Crystal & Symmetry & Case & Theory & p-type Seebeck coefficient S (AMSET, p = 10²¹ cm⁻³, T = 600 K) [uV/K] & Maximum p-type power factor at 600 K from AMSET [μW/(cm K²)] & Maximum p-type power factor along the best axis at 600 K from AMSET [μW/(cm K²)] & AMSET peak σS² along the most favorable axis divided by σS² along the least favorable axis at equal p-type doping and 600 K & Figure of merit zT at 600 K and optimal hole doping, using an assumed value of κ$_{l}$ \\
\hline
CuScOSe & P4/nmm, no. 129 & temperature: 600, bands: hse06, carriers: holes, doping: 21 & AMSET (r2SCAN's bands fitted to HSE06's, with spin-orbit coupling) & 141 & 75.0 & 114.2 & 79.2 & 1.30 \\